Simulation summary

tetragonal RuTa, at 8 GPa by MS-B86bl → density of states within about 0.2 eV of the Fermi level 0.937 states/eV per atom, mean Fermi velocity 5.226 10⁵ m/s
CuO (cupric oxide) in P42/mmc, tetragonal, +1.5% isotropic strain within the (110) plane by DFT (r2SCAN) → density of states within about 0.2 eV of the Fermi level 0.548 states/eV per atom, mean Fermi velocity 3.022 10⁵ m/s, energy relative to the unstrained cell 1.825 meV/atom, mean in-plane stress, positive in tension 1.970 GPa